DFT results

α-Al2O3 in R-3c, interstitial Cu, net spin 2 μB at charge +3 and 1 μB at charge +2 / HISS (remark: such barriers missed their lab check, and real ones can be far lower) / hole capture barrier Eb (classical, CCD, initial charge state q = +2): 0.01 eV / ΔEb for h⁺ capture (Marcus), initial charge state +2: 0.01 eV